{"compound": "clean (0001) surface of ruthenium", "system": "O atom (in CH2O; bonded to C, and to 2 Ru of the surface) of the adsorbed product of the step OMe* → H2C=O* + H* (earlier: OMe is adsorbed alone), adsorbate coverage of 0.99 per nm²", "method": "PBEsol ΔSCF on r2SCAN+rVV10 geometries", "remark": "not checked against measurements; the product may have lower forms", "core-level O 1s binding-energy shift (relative to O bonded to H and C in gaseous MeOH, after adding the adsorbate-free surface's work function) [eV]": -3.12}
{"compound": "F_O defect in a-In-Ga-O (In/Ga = 1/2)", "system": "at an O site originally bonded to Ga at 1.85 Å, In at 2.12 Å, In at 2.19 Å, Ga at 2.21 Å, Fermi level at the conduction band minimum, against ½F2 and ½O2", "method": "HISS", "remark": "a learned potential made the glass; not checked against measurements; one site in one model; the ion has left its site, so it's more like an interstitial near a neutral vacancy", "charged-state formation energy (q = -1) [eV]": 0.71}
{"compound": "gas-phase dissociative electron attachment e⁻ + La(OMe)2 → La(OMe) + OCH3⁻", "method": "ωB97M-V//ωB97X-D3(BJ)", "remark": "not checked against measurements", "0 K thermochemical limit for the reaction [eV]": 3.07}
{"compound": "amorphous form of InGaZnO₄", "system": "Zn atom (bonded to 5 O; 2.80 Å from the defect) at interstitial H (charge +1; as a hydroxyl; nearest metals Ga at 2.4 Å, Zn at 2.5 Å, Zn at 2.7 Å, Zn at 2.8 Å and Ga at 2.9 Å)", "method": "HSE06 on r2SCAN geometries", "remark": "such values missed their lab check; a learned potential made the glass; includes a lasting rearrangement of the glass", "⁶⁷Zn quadrupolar coupling constant C_Q [MHz]": -33.0}
{"compound": "α-silicon nitride", "system": "Al interstitial", "method": "DD-RSH-CAM", "remark": "a lower state may be missing; the guest may have taken a host atom's site; this method missed its lab check", "double donor level (2+/+) above Ev [eV]": 2.95, "double donor level (2+/+) below Ec [eV]": 4.30, "donor level (+/0) above Ev [eV]": 4.03, "donor level (+/0) below Ec [eV]": 3.22, "acceptor level (0/−) above Ev [eV]": 4.68, "acceptor level (0/−) below Ec [eV]": 2.57}
{"compound": "intrinsic stacking fault on (111) in a random diamond-cubic Ge0.833Sn0.167 alloy", "system": "without solute segregation", "method": "PBEsol on r2SCAN geometries", "remark": "the same calculation in r2SCAN missed its lab check", "areal fault energy [mJ/m²]": 64.6}
{"compound": "gas-phase reaction Bi(SiMe3)3 → Bi(SiMe3)2 + SiMe3", "method": "a collision-limit estimate on ωB97M(2)//PBE0-D3(BJ)", "remark": "not checked against measurements", "log10 of an upper bound on the high-pressure rate constant in s⁻¹ at 200 °C": -6.5, "log10 of an upper bound on the high-pressure rate constant in s⁻¹ at 300 °C": -1.8, "log10 of an upper bound on the high-pressure rate constant in s⁻¹ at 400 °C": 1.5}
{"compound": "H/diamond(111) (one H on each outermost C)", "system": "band of the antisymmetric Si-C stretch of CH3 bonded to Si (mixed with the rock of CH3 bonded to Si; 2 modes per cell) at the reacting site after the step C-H* + SiMe3(NMe2) → C-SiMe3* + HNMe2, in-plane cell area of 0.9 nm²", "method": "rev-vdW-DF2", "remark": "not checked against measurements; the product may have lower forms", "IR intensity per cell from the dynamic dipole normal to the surface [km/mol]": 0.0}
{"compound": "zinc-blende indium phosphide", "space_group": "F4̄3m", "system": "Cu interstitial, net charge +1 per defect, number density 1 x 10^20/cm^3, scattering by free charge carriers excluded", "method": "r2SCAN + T-matrix and Boltzmann transport", "remark": "this method missed its lab check on dopants that give free carriers; the defect's scattering is probably a little low; rough, as an atom is too loosely held to be harmonic", "κ_lat(200 K) [W m⁻¹ K⁻¹]": 35.9, "κ_lat(400 K) [W m⁻¹ K⁻¹]": 20.0, "κ_lat(600 K) [W m⁻¹ K⁻¹]": 13.9}
{"compound": "bare copper(111)", "system": "reaction MoCp2H2 → MoH2(C5H5)* + C5H5* (MoCp2H2 = bis(cyclopentadienyl)dihydridomolybdenum), 0.88 nm² supercell, gas pressure 10 Pa", "method": "transition-state theory on rev-vdW-DF2//r2SCAN+rVV10", "remark": "this method missed its lab check on sticking probabilities; a higher saddle may lie on the way; the saddle covers only part of the step; with estimated vibrations", "log10 of the rate constant from the adsorbed state in s⁻¹ at 250 °C": 3.2}
{"compound": "H-transfer step from adsorbed CH₃CH₂CH₂C to the Rh(211) surface, CH₃CH₂CH₂C* → CH₃CH₂CHC* + H*", "method": "RPBE//rev-vdW-DF2", "remark": "not checked against measurements", "ΔE_rxn (species adsorbed separately) [eV]": -0.13}
{"compound": "2×1-reconstructed (100) face of silicon with one hydrogen atom chemisorbed on every dimer atom", "system": "band of the bend of SiH bonded to three Si (6 modes per cell) at the reacting site before the step Si-H* + Si(nPr)Cl3 → Si-Si(nPr)Cl2* + HCl, in-plane cell area of 1.2 nm²", "method": "rev-vdW-DF2", "remark": "not checked against measurements", "IR intensity per cell from the dynamic dipole normal to the surface [km/mol]": 0.7}
{"compound": "In-Ga-O in the amorphous phase (In:Ga at. ratio 3:1)", "system": "O atom (neighbours In at 2.01 Å (which has 4 O), In at 2.08 Å (6 O), In at 2.11 Å (5 O)), sample 2, generated by quenching, no defect introduced, smeared by 1 eV, energy axis anchored to the peak position measured for ZnO", "method": "r2SCAN with a full core hole", "remark": "not checked against measurements; a learned potential made the glass", "O K-edge XAS peak cross-section (1st of 5 peaks) [Mb]": 1.00, "X-ray absorption cross-section σ at the 2nd of 5 O K-edge peaks [Mb]": 0.61, "O K-edge XANES peak cross-section (peak 3 of 5) [Mb]": 0.54, "σ_abs at the 4th of 5 O K-edge maxima [Mb]": 0.49, "σ_abs at the 5th of 5 O K-edge maxima [Mb]": 0.44}
{"compound": "isolated neutral Na–In atom pair", "system": "lowest electronic state found, head-on collision, vs. center-of-mass energy", "method": "scalar-relativistic LDA", "remark": "not checked against measurements", "closest-approach distance at 1000 eV [angstrom]": 0.507, "closest-approach distance at 3000 eV [angstrom]": 0.3376}
{"compound": "gaseous BMe(NH3)", "system": "name: ammine(methyl)boron", "method": "binary-encounter-Bethe (BEB) theory on Hartree-Fock orbitals with an ωB97M-V threshold", "remark": "not checked against measurements", "Maxwellian EII rate coefficient at kT_e = 2 eV [m³/s]": 1.8e-15, "Maxwellian EII rate coefficient at kT_e = 3 eV [m³/s]": 7.2e-15, "Maxwellian EII rate coefficient at kT_e = 5 eV [m³/s]": 2.6e-14, "Maxwellian EII rate coefficient at kT_e = 10 eV [m³/s]": 8.8e-14}
{"compound": "Ge(111) surface with each topmost Ge atom bonded to one H atom", "system": "etch step (*Ge)3GeF + HCl(g) → (*Ge)2GeClF + *GeH (HCl breaking the Ge-Ge back bond), simulation cell of 1.25 nm²", "method": "r2SCAN+rVV10", "remark": "this method missed its lab check on barriers", "barrier height ΔE‡ above the adsorbed pre-reaction complex [eV]": 1.80, "ΔETS vs. isolated reactants [eV]": 1.47, "back-reaction barrier [eV]": 1.36}
{"compound": "wurtzite AlN alloyed with Zn and Ti at 16.7% and 16.7% of the cation sites, respectively", "system": "(0001) thin film under -3% biaxial strain, one quasirandom Al₃₂Zn₈Ti₈N₄₈ supercell, monodomain state", "method": "DFT (r2SCAN)", "remark": "not checked against measurements", "piezoelectric stress constant e33 [C m⁻²]": 0.82, "piezoelectric stress constant e31 [C m⁻²]": -0.69, "piezoelectric stress constant e15 [C m⁻²]": -0.42, "piezoelectric modulus e31,f of a laterally clamped film [C m⁻²]": -0.97}
{"compound": "amorphous Al₂O₃ surface with an OH density of 7.2 nm⁻²", "system": "reaction O-[C4H12NSi]* + MoCp2H2 → O-MoH(C5H5)2* + [C4H12NSi]H (MoCp2H2 = bis(cyclopentadienyl)dihydridomolybdenum) at a full inhibitor layer of bis(dimethylamino)dimethylsilane (bound by SiMe2(NMe2)2 + H* → SiC4H12N* + C2H7N; 1.8 per nm²), A = 1.11 nm² per cell", "method": "rev-vdW-DF2//r2SCAN+rVV10", "remark": "not checked against measurements; one patch of a glass that a learned potential made; the slab has a lower form", "energy change of reaction from isolated reactants to adsorbed products [eV]": 1.40}
{"compound": "(111)-oriented cubic L12 Al₃Zr at a coverage of one oxygen adatom per cell", "system": "lateral cell area of 116 Å²", "method": "LAK + Boltzmann transport", "remark": "the same calculation in r2SCAN missed its lab check on pure metals; a wider cell would probably scatter more", "diffuse scattering fraction 1 - p (0 for specular scattering)": 0.530, "surface-scattering contribution to the resistivity–thickness product per surface, thick-film limit [μΩ cm nm]": 9.32, "diffuse scattering cross-section per defect, σ_diff [Å²]": 4.7, "defect-induced increase in the resistivity-thickness product, scaled to a defect density of 1 nm⁻² [μΩ cm nm]": 0.83}
{"compound": "amorphous MgAl₂O₄ network", "system": "reaction Al-O + H2O → Al-OH + H-O of one molecule with one Al-O bond, local geometry of one bond selected for a low transition state: length 1.83 Å, Al–O–Al angles involving it 112° and 131°, 4 O nearest neighbours at the attacked Al, 3 Al at the leaving O", "method": "r2SCAN on r2SCAN+rVV10 geometries", "remark": "the same calculation in r2SCAN+rVV10 missed its lab check on reaction energies; a learned potential made the glass; other bonds change too; the search is unsure in glasses with a metal; includes a lasting rearrangement of the glass", "net reaction energy E_rxn (reference: molecule in vacuum and empty glass matrix, negative values favorable) [eV]": -0.30}
{"compound": "regular network O atom close to the interface of amorphous Al₂O₃ on amorphous InGaZnO₄", "system": "5.1 Å into the amorphous Al2O3 from interface 1, total charge +1, reaction: O-H → H on another O, sought towards the channel's middle", "method": "HISS + transition-state theory with a kT/h prefactor", "remark": "one path at one site in one model; not checked against measurements", "log₁₀ of the forward reaction rate (s⁻¹) including zero-point energy at 125 °C": 5.8, "log₁₀ of the forward reaction rate (s⁻¹) including zero-point energy at 400 °C": 8.9, "zero-point-corrected log10 of the reverse reaction rate in s⁻¹ at 125 °C": 2.9, "zero-point-corrected log10 of the reverse reaction rate in s⁻¹ at 400 °C": 7.2}
{"compound": "a free-standing (111) film of 8 cation layers cut from polar orthorhombic (Pca21) ZrO2", "system": "polar axis c, with 1 × (OH⁻ added on the positive face and H⁺ added on the negative face) per 46 Å² cell", "method": "r2SCAN+rVV10", "remark": "not checked against measurements", "average Bader charge on the cations of cation plane 1, counting from the surface with positive polarization charge [e]": 2.65, "average Bader charge on the cations of cation plane 2, counting from the surface with positive polarization charge [e]": 2.68, "average Bader charge on the cations of cation plane 3, counting from the surface with positive polarization charge [e]": 2.68, "average Bader charge on the cations of cation plane 4, counting from the surface with positive polarization charge [e]": 2.68, "average Bader charge on the cations of cation plane 5, counting from the surface with positive polarization charge [e]": 2.68, "average Bader charge on the cations of cation plane 6, counting from the surface with positive polarization charge [e]": 2.68}
{"compound": "low-cristobalite SiO₂(101) carrying 4.9 single silanol (≡Si–OH) sites per nm²", "system": "etch step (*CH2)2(*O)SiF + HF(g) → (*CH2)2SiF2 + *OH (HF breaking the Si-O back bond; CH2 in place of two of the site's O neighbours), simulation cell of 1.63 nm²", "method": "HSE06-D3(BJ)//r2SCAN+rVV10 with a CCSD(T) cluster correction", "remark": "not checked against measurements", "binding energy of the reactant to the surface (negative if bound) [eV]": -0.61, "energy change on forming the product from the separated reactants [eV]": -0.05}
{"compound": "Al replacing Ni at the Σ11 (113)[11̄0] STGB in fluorite-structure NiSi₂", "system": "ground-state solute position, one solute per 0.72 nm² of boundary", "method": "DFT (r2SCAN)", "shortest Al-Si distance from the solute [angstrom]": 2.50, "Bader partial charge of the Al impurity atom [e]": 1.98, "Voronoi volume of the Al solute [Å3]": 15.0}